Simulation summary

compound & symmetry & case & functional & remark & result \\
\hline
cubic cadmium telluride CdTe & F-43m & under (001)[110] shear, all other stress components relaxed & RPBE & - & true (Cauchy) shear stress when sheared by 1.4% 0.25 GPa; true (Cauchy) shear stress when sheared by 3.5% 0.62 GPa; true (Cauchy) shear stress when sheared by 7% 1.22 GPa; true (Cauchy) shear stress when sheared by 10.5% 1.79 GPa; true (Cauchy) shear stress when sheared by 14% 2.32 GPa; true (Cauchy) shear stress when sheared by 17.5% 2.79 GPa \\
OH-terminated amorphous InGaZnO4 (6.9 OH nm⁻²) & - & band of the Ga-O stretch of O bonded to Al, Ga and In (mixed with the symmetric In-O stretch of O bonded to Al, Ga and In; one mode per cell) at the reacting site after the step O-H* + O-AlMe2* → (O)2AlMe* + CH4 (earlier: AlMe3 monomer binds at O-H and loses Me as CH4), 1.2 nm² supercell & PBEsol & not checked against measurements; one small patch, and a learned potential made the glass; another conformer than in r2SCAN+rVV10; the product may have lower forms & absolute IR intensity A per cell (E-field perpendicular to the surface) 4.2 km/mol \\
the reaction SiH2Cl2* → SiH2Cl* + Cl* on Si-terminated C54-TiSi2(111) precovered with 3.7 N(CH3)2 per nm² & - & 1.36 nm² cell & harmonic transition-state theory on r2SCAN+rVV10//rev-vdW-DF2 & the same calculation in rev-vdW-DF2 missed its lab check on clean surfaces' barriers; the layer rearranges into a higher form than its reference, and a lower one may exist; any barrier to entering the layer is left out & log₁₀ of the reaction probability per gas-surface collision at 300 °C, without blocking by the layer -11.0 \\
non-crystalline In-Ga oxide of metal composition In:Ga = 2:1 & - & O atom (bonded to 3 In; 2.93 Å from the defect) at an O vacancy holding one H (charge +1; as H on metal; the missing O was bonded to 1 In and 2 Ga; nearest metals Ga at 1.9 Å, Ga at 2.5 Å, In at 2.6 Å, In at 2.9 Å and Ga at 3.6 Å) & LAK on r2SCAN geometries & such values missed their lab check; a learned potential made the glass & NQCC C_Q for ¹⁷O 4.85 MHz \\
cubic hafnium nitride HfN & Fm-3m & La diffusion by exchange with a vacancy, occupying the Hf lattice site, associated with a missing Hf atom & RPBE on r2SCAN geometries & not checked against measurements; activation energies built on it missed their lab check & migration barrier in all three dimensions 4.16 eV; highest saddle-point energy for solute jumps, relative to the most stable solute–vacancy pair 3.38 eV \\
monoclinic HfO2, space group P21/c, doped with holmium (18.8% of cation sites) and containing 4.69% compensating oxygen vacancies & - & 0 GPa, Hf26Ho6O61 quasirandom supercell, single configuration & r2SCAN+rVV10 & not checked against measurements & tr(ε∞)/3 4.41 \\
cubic Pt & Fm-3m & freestanding 1.13 nm thick membrane with (111) surface orientation, made, slab of 5 atomic layers, ordered Cl adlayer (7.5 atoms/nm²) on the top surface, 300 K, transport along [1-21] & PBEsol + non-self-consistent spin-orbit coupling & not checked against measurements; the adsorbed atoms are so close that they probably repel and overlap & ballistic conductance per width G/W at -0.2 eV relative to the Fermi level 20.2 G₀/nm; ballistic conductance per width G/W at -0.1 eV relative to the Fermi level 20.9 G₀/nm; ballistic conductance per width G/W at +0.1 eV relative to the Fermi level 17.1 G₀/nm; ballistic conductance per width G/W at +0.2 eV relative to the Fermi level 16.0 G₀/nm \\
Re_i in amorphous W36Si14N50 & - & relaxed from the largest voids, site-averaged & r²SCAN & a learned potential made the glass & net Bader charge on Re in the relaxed resting position 0.65 e; VB(Re), relaxed site 16.5 Å^3; atomic magnetic moment of Re at a local energy minimum 0 μB; distance from Re to its nearest neighbor at rest 2.00 angstrom \\
perovskite BaZrO3 with 1 La for Ba and 1 Li for Ba in 8 formula units & - & lowest arrangement found, stress-free, space group Pm & r2SCAN+rVV10 & not checked against measurements & effective coordination number (ECoN) of Li 2.9; maximum Li displacement from the ideal position 1.14 angstrom; mean La–X distance (X = bonded atom) 2.691 angstrom; min. La bond length 2.576 angstrom; effective coordination number (ECoN) of La 9.2; maximum La displacement from the ideal position 0.11 angstrom \\
amorphous SiO2 with 4.1 F per nm² & - & etch step (*O)2SiF2 + ClF3(g) → (*O)SiF3 + *OClF2 (ClF3 breaking the Si-O back bond), at the Si that starts bonded to F at 1.56, F at 1.58, O at 1.60 and O at 1.61 Å, whose 1.61 Å bond breaks, 1.45 nm² cell & r2SCAN+rVV10 & one patch of a glass that a learned potential made; one site of one small amorphous model; the surface is metastable, as it has a lower form & r(Si–F) (newly formed bond, product) 1.58 angstrom; r(O–Cl) (newly formed bond, product) 1.82 angstrom \\
RuAl/Hf0.5Zr0.5O2/RuAl capacitor (polar Pca2_1 (001) film, (110) electrodes, short-circuited) & - & d = 8 cation planes, ordered, CsCl-type RuAl strained to the film, ideal abrupt interfaces, one domain, P counted from cubic fluorite, top-interface coverage of 1/2 added N per outermost cation, polarized away from the top interface & LDA on r2SCAN+rVV10 geometries & not checked against measurements & internal electric field along the film normal (positive along the polarization) -0.4 MV/cm \\
Zn_i in amorphous Y2O3 & - & energetically preferred site of each cell, arithmetic mean over cells & PBEsol on r2SCAN geometries & not checked against measurements; a learned potential made the glass & (+2/0) charge transition level above the VBM 2.49 eV \\
diffusion of the pair of substitutional Mo and a vacancy on Al sites along the Σ3 (112)[1-10] symmetric tilt grain boundary in L12 Al3Sc & - & - & r²SCAN & not checked against measurements & Em along [1-10] 2.77 eV; Em along [11-1] 2.65 eV; migration barrier along the easiest direction, referenced to bulk 0.61 eV; migration barrier in the easiest direction minus the bulk's, plus the segregation energy -0.82 eV \\
MoCl2(a) → MoCl(a) + Cl(a) on the Si-terminated (110) face of Mo5Si3 & - & - & RPBE//rev-vdW-DF2 & this method puts whole depositions too far uphill & ΔEr (each adsorbed species calculated separately) -0.13 eV \\
GaN (space group P6_3mc) doped with 6.1×10²⁰ cm⁻³ of Cl replacing 1.39% of the N atoms & - & non-SOC calculation, ordered array of neutral impurities, host at its undoped r2SCAN lattice constants & r²SCAN & not checked against measurements & penetration of the Fermi level into the conduction band 1.334 eV \\
gaseous Co(OMe)2 & - & name: dimethoxocobalt & binary-encounter-Bethe (BEB) theory on Hartree-Fock orbitals with an ωB97M-V threshold & not checked against measurements & total electron-impact ionization cross section at 10 eV 0.0270 Å²; total electron-impact ionization cross section at 12 eV 0.238 Å² \\
pristine (111) facet of Ir & - & ordered monolayer of the phosphonic acid C11H23O3P (R-PO(OH)2 → RPO3H* + ½ H2, R = undec-10-enyl), areal density 3.93 nm⁻², 1-molecule supercell & rev-vdW-DF2 & - & number of gauche defects in the tails 0 per cell; number of adsorbate–surface bonds averaged over the molecules 2 per molecule; average O–Ir bond length (molecule–surface) 2.17 angstrom \\
gaseous CHF2Br & - & name: bromodifluoromethane & binary-encounter-Bethe (BEB) theory on G0W0 levels//ωB97X-D3(BJ) & this method missed its lab check & maximum total electron ionization cross section σ_max 8.11 Å² \\
the reaction Rh(EtCp)(chd)* → Rh(cyclo[CH2CHCHCHCHCH])(EtCp)* + H* on Rh(211) precovered with 7.9 NH per nm² & - & 1.78 nm² cell, chd: 1,3-cyclohexadiene & optB88-vdW//rev-vdW-DF2 & the same calculation in rev-vdW-DF2 missed its lab check on clean surfaces' barriers; it binds differently on the clean surface & ΔΔE_TS (covered − clean, each vs. gas phase) 3.29 eV \\
Si4O5N2 on (001)-oriented Si & - & Si atom (bonded to 2 O at 1.60 to 1.75 Å and 2 N at 1.67 Å; 1.6 Å from the defect's centre; 1.0 Å into the amorphous Si4O5N2 from the interface) at an N vacancy (charge +1; 0.4 Å into the amorphous Si4O5N2 from the interface) in a stack & r2SCAN ΔSCF on HSE06 geometries & atoms' shifts narrowly missed their lab check; one small model of the interface; atoms move off their sites; the frozen core made Si's shifts 12% too large in test molecules & Si 2p core-level shift relative to the same atom in the defect-free structure 1.42 eV \\
pristine (111) facet of Au & - & ordered monolayer of the alcohol C10H5F17O (R-OH → RO* + ½ H2, R = 1H,1H,2H,2H-perfluorodecyl), areal density 3.43 nm⁻², 1-molecule supercell & BEEF-vdW on rev-vdW-DF2 geometries & not checked against measurements; without the herringbone reconstruction & energy change per molecule on reaction of the gas with the uncoated surface (negative if energy is released) 0.31 eV; substrate work function before coating 5.37 eV \\
non-crystalline In-Ga oxide of metal composition In:Ga = 1:5 & - & Ga atom (with a share of the trapped electrons; neighbours O at 1.90, 1.92 and 1.98 Å; nearest metal Ga at 2.54 Å; 2.54 Å from the defect) at interstitial H (charge -1; as a hydroxyl; nearest metals Ga at 2.4 Å, Ga at 2.5 Å, Ga at 2.5 Å, Ga at 2.7 Å and Ga at 2.8 Å) & HSE06 on r2SCAN geometries & such values missed their lab check; a learned potential made the glass; metals trap two of the electrons, and in HSE06 such forms are almost never as stable as charge +1 & C_Q (e²qQ/h) of ⁷¹Ga 40.3 MHz; η (EFG) 0.40 \\
YAl3N4 & Cm & Pt on Al's site, an ordered alloy, on the 2a site with 4 N neighbours at a mean 1.95 Å & G0W0 from r2SCAN + r2SCAN relaxation energies & spin-orbit coupling matters here, and is left out; less sure for a partly filled d or f shell; an unsure finite-size correction; the host's gap may be too narrow; not converged with the cell's size; not checked against measurements & (+3/+2) charge transition level above the VBM 0.55 eV \\
amorphous In-Ga-Zn-O (In:Ga:Zn = 2:1:3) & - & O atom (bonded to 2 In, 1 Ga and 1 Zn; 2.90 Å from the defect) at an O vacancy (charge 0; the missing O was bonded to 2 In and 2 Zn; nearest metals In at 1.6 Å, Zn at 1.8 Å, In at 2.3 Å, Zn at 2.5 Å and Zn at 3.4 Å) & r²SCAN & such values missed their lab check; a learned potential made the glass & NQCC C_Q for ¹⁷O 1.73 MHz; η (EFG) 0.28 \\
Cl-covered Ru(10-10) (1.1 Cl atoms per nm² on the terrace) & - & etch step *RuO + *Cl → RuOCl(g) (the Ru is an adatom, and takes Cl from the terrace), surface unit cell of 0.92 nm² & r2SCAN+rVV10 & r2SCAN+rVV10's magnetism here may be an artefact; the open-shell product is less sure & zero-point energy correction to the reaction energy, products separated -0.04 eV \\
0.5 ML O(3-fold hollow)/Mo(110)-(2×1) & - & C atom (in C12H10Co2O6; bonded to O, C and 2 Co) of reacted dicobalt hexacarbonyl tert-butylacetylene (rearranged), adsorbate coverage of 0.55 per nm² & PBEsol ΔSCF on r2SCAN+rVV10 geometries & its lab check passed, but had no case like this; other products may be lower & C 1s core-level binding energy (CLBE, Fermi-level reference, aligned to one measured peak) 285.48 eV \\
gas-phase product complex Ti(N(CH3)2)3I·HN(CH3)2 from the protonolysis Ti(N(CH3)2)4 + HI & - & singlet spin state & ωB97X-D3(BJ) & - & ΔS(298 K, 1 bar) relative to separated reactants -166.9 J/(mol K); q_Hirshfeld (first reactant fragment) 0.14 e \\
Si(100)-(2×1), with one OH and one H on each dimer, and every OH on the same side of the row & - & C atom (in CH2O; bonded to 2 H and O, and to Si of the surface) of reacted HCHO (inserted into a surface Si-Si bond), coverage 0.85 per nm² & r2SCAN+rVV10 & the surface is metastable, as it has a lower form; other products may be lower & smallest bond length d(C–H) 1.09 angstrom; maximum C–H bond length 1.10 angstrom; C–O bond length 1.42 angstrom; d(C–Si_surf) 1.92 angstrom; height above the topmost non-hydrogen atom of the adsorbate-free surface 0.0 angstrom \\
cubic niobium carbide NbC & Fm-3m & Cl in an interstitial position (Cl_i), most stable configuration, Cl on the site of a displaced C atom, 6 Nb and 6 C neighboring Cl, host C left off lattice positions, relative to Cl2 gas & r²SCAN & not checked against measurements; the defect's cell may have distorted, which slightly raises its energy; the small cell strains the interstitial, raising its energy & energy of solution ΔE_sol (ZPE not included) 6.64 eV; ZPE-corrected solution energy 6.68 eV \\
the gas-phase ligand exchange GeH2Cl2 + SiH4 → GeH3Cl + SiH3Cl & - & - & ωB97M-V//ωB97X-D3(BJ) & - & Eckart tunnelling factor κ at 100 °C for the highest TS 1; Eckart tunnelling factor κ at 200 °C for the highest TS 1; Eckart tunnelling factor κ at 300 °C for the highest TS 1; Eckart tunnelling factor κ at 400 °C for the highest TS 1 \\
alpha-GaN & - & substitutional Cd on the Ga site complexed with substitutional Mn on the Ga site (Cd_Ga–Mn_Ga), charge 0, spin 3/2, about Cs symmetry, nucleus: Cd with 4 N at 2.16 to 2.26 Å, part of the defect, 3.21 Å from the atom with the most spin & HSE06 & - & ∫(ρ↑ − ρ↓) dV over the atom's Voronoi cell 0.002 electrons; spin-up minus spin-down s occupation in the atom's PAW sphere 0.003 electrons; p-orbital spin population in the atom's PAW sphere 0.001 electrons; atomic d spin population ρd (PAW sphere) -0.003 electrons \\
phosphorus-doped R3m InGaZnO4 with a dopant concentration of 1.4×10²¹ cm⁻³ (11.1% of the zinc sites) & - & crystal with separate Ga and Zn layers, neutral dopants in a periodic supercell, undoped r2SCAN lattice parameters, Cs site symmetry, without SOC & TASK on r2SCAN geometries & not checked against measurements; the host is distorted throughout the cell; another form is close in energy, and other methods may prefer it; the valence band edge is ill-defined & computed centroid of the P p-derived gap state above the VBM 1.36 eV; computed bottom of the P p level in the gap, above the valence band edge 1.20 eV; computed phosphorus p gap-level top above the VBM 1.40 eV; occupancy of the P p level in the band gap 100 %; phosphorus share of the phosphorus p level in the band gap 32 % \\